formula	symmetry	system	functional	remark	result
CoNi4Al5	P4/mmm	uniaxially strained by -0.5% along [100]	DFT-r2SCAN	-	D(E) averaged from about 0.2 eV below to about 0.2 eV above EF 0.440 states/eV per atom
spinel V3O4	-	at the lattice parameters of Fe3O4	DFT-PBE	doubtful	D(E) averaged from about 0.4 eV below to about 0.4 eV above EF 0.768 states/eV per atom
Cd6SSe3Te2	C2/m	-	DFT-r2SCAN	-	D_calc 6.769 g/cm^3; nearest-neighbor distance averaged over all atoms 2.799 Å; cell parameter a 17.99 Å; b 4.076 Å; length of lattice vector c 8.234 Å; conventional unit-cell parameter β 103.0 deg
RuBi2FeO6	R3	-	DFT-PBEsol	-	average volume per atom 12.1 Å³ per atom
alpha′-Ag3In	Pm-3m	at 5 GPa	DFT-PBE	-	average band velocity magnitude at EF 12.12 10⁵ m/s
TiWN2	R-3m	pressurized to 1.5 GPa	WC	-	D(E) averaged from about 0.2 eV below to about 0.2 eV above EF 0.513 states/eV per atom; average band velocity magnitude at EF 6.120 10⁵ m/s
In2GaAlSb4	Pmm2	uniaxially strained by -1% along [010]	DFT (LDA)	-	cell parameter a 4.441 Å; b 8.792 Å; length of lattice vector c 6.296 Å; D_calc 5.494 g/cm^3; nearest-neighbor distance averaged over all atoms 2.679 Å; shortest center-to-vertex distance in the Sb coordination polyhedron 2.637 Å
Ni4N	P-43m	-	SCAN	-	D(E) averaged from about 0.2 eV below to about 0.2 eV above EF 0.872 states/eV per atom